Compound	System	Method	Mean bond length ⟨r⟩ of the stretching bonds [Å]	Longitudinal Cartesian force constant between the bonded atoms [eV/Å²]	Contribution of the assigned motion to the band [%]
hydroxylated α-cristobalite SiO₂(101) (single silanols, 4.9 OH/nm²)	band of the Si-O stretch of OH bonded to Si (mixed with the bend of OH bonded to Si; motion of the slab's own bonds; 8 modes per cell) at the reacting site before the step In-O-H* + HfCl4 → In-O-HfCl3* + HCl (earlier: InMe3 binds at O-H and loses Me as CH4, then H2O replaces the grafted group's Me with OH, releasing CH4 (twice)), simulation cell of 1.6 nm²	r2SCAN+rVV10	1.621	27.4	52